DFT results

Calculations on the SnO2-terminated barium stannate (001)–ruthenium(0001) interface with r2SCAN+rVV10 (remark: this method failed a lab check: a work of adhesion's change between two substrates) yield a work of separation of 2.03 J/m², a work of adhesion (at most twice the metal's surface energy) of 2.03 J/m² and a contact angle of 112 degrees.
Calculations on a Cmc2₁ Ge₂ON₂(100)/Imma zinc orthostannate (011) [spinel (111)] stack with r2SCAN+rVV10 yield a work of separation of 2.89 J/m², a shortest distance across of 1.80 Å and an interface dipole of 2.98 eV.